Computed values

Crystal & Space group & System & Theory & Result \\
\hline
Zn$_{4}$Pt$_{2}$Ba & I4/mmm, no. 139 & - & HSE03 & N(E) within ~0.2 eV of E$_{F}$ 0.386 states/eV per atom \\
ordered BeZn$_{0.5}$Hg$_{0.5}$S$_{2}$ & P$\bar{4}$2m, no. 111 & (001) plane strained biaxially by -0.5% & DFT-HSE06 & calculated minimum vertical band gap 2.960 eV; total energy per atom referenced to zero strain 0.312 meV atom⁻¹; mean in-plane stress (negative in compression) -0.552 GPa \\